Computed values

Task: estimate the PBEsol on HSE06 geometries result for the complex formed by carbon incorporated on the oxygen sublattice and magnesium incorporated on the aluminum sublattice in alpha-aluminum oxide in R-3c (charge -1, spin 1, about C1 symmetry, nucleus: Al with 5 O at 1.87 to 2.01 Å and 1 C at 1.90 Å, 1.9 Å from the atom with the most spin).
Answer: quadrupole coupling constant CQ(²⁷Al) -13.6 MHz and atomic spin population (Voronoi partitioning) 0.015 electrons

Q: What does r²SCAN on HSE06 geometries give for O on N's site next to Zn on Al's site in wurtzite AlN in P63mc (charge +1, spin 1/2, about Cs symmetry, nucleus: Al with 4 N at 1.87 to 1.91 Å, 1.91 Å from the atom with the most spin)?
A: The quadrupole coupling constant CQ(²⁷Al) is 3.60 MHz and the atomic spin population (Voronoi partitioning) is 0.000 electrons.